Computed values

compound	symmetry	system	functional	remark	result
Ba$_2$BiCu$_2$S$_5$	C2/m	(31$\bar{1}$) facet, top layer Cu, then Ba	r2SCAN	-	outward relaxation of surface Cu atoms relative to the slab center -0.61 angstrom
Ca$_2$LuO$_6$Ru	P2$_1$/c	(10$\bar{1}$) facet, top layer O, then O, O and Ca	r2SCAN	-	outward relaxation of surface O atoms relative to the slab center -0.27 angstrom
K$_2$HgCl$_4$·H$_2$O	Pbam	(101) facet, top layer K, then KH	r2SCAN	-	outward relaxation of surface K atoms relative to the slab center -0.21 angstrom
CoO$_{10}$P$_2$V$_2$	P2$_1$/c	(010) facet, top layer a half-occupied layer of O, then V	r²SCAN+U	-	outward relaxation of surface O atoms relative to the slab center -0.01 angstrom
CdSb$_2$	Pna2$_1$	(110) facet, top layer Cd, then CdSb$_2$	r²SCAN+rVV10	-	outward relaxation of surface Cd atoms relative to the slab center -1.05 angstrom
ThCr2Si2-type BaCu$_2$S$_2$	-	(001) facet, top layer a half-occupied layer of Ba, then S	r2SCAN	The ionisation energy lies outside the usual range, so it may be wrong	outward relaxation of surface Ba atoms relative to the slab center -0.56 angstrom
F$_4$MnSr	I4$_1$/a	(001) facet, top layer 2 F, then SrMn	r²SCAN+U	-	outward relaxation of surface F atoms relative to the slab center -0.12 angstrom
BiAlF6	R-3	(01-12) surface, ending in F over 2 F	r2SCAN	-	outward relaxation of surface F atoms relative to the slab center -0.41 angstrom